First-principles data

[r2SCAN+rVV10] Bi2UO6 (P-3m1): shear modulus μ = 43 GPa, elastic modulus = 119 GPa
[r2SCAN] YCuZn (Pnma, No. 62): ΔH_f = -0.3 eV atom⁻¹
[r2SCAN] Mg3Ru (Pm-3m, No. 221): shear modulus μ = 44 GPa, elastic modulus = 110 GPa
[r2SCAN+U] RbFe2O4 (P6322, No. 182): maximum local magnetic moment = 3.40 μB, magnetization = 0.00 T, energy change from FM to the most stable non-FM ordering = -173 meV per magnetic atom